According to r2SCAN+rVV10, SiP2N4S (P21) has an energy of formation of -0.53 eV/atom.